crystal; functional; remark; log10 of the rate constant in cm³ molecule⁻¹ s⁻¹ (100 °C, high-pressure limit); log10 of the rate constant in cm³ molecule⁻¹ s⁻¹ (200 °C, high-pressure limit); log10 of the rate constant in cm³ molecule⁻¹ s⁻¹ (300 °C, high-pressure limit); log10 of the rate constant in cm³ molecule⁻¹ s⁻¹ (400 °C, high-pressure limit)
vapor-phase conversion of Pt(CH₃)₂ into PtH(CH₃O)(CH₃)₂ via CH₃OH oxidative addition; transition-state theory with Eckart tunneling on CCSD(T)//ωB97X-D3(BJ); "the same calculation in ωB97M-V missed its lab check on rates; may be far slower at low pressure; its basis overbinds saddles with such heavy atoms, so the barrier is probably too low"; -22.9; -21.0; -19.8; -18.9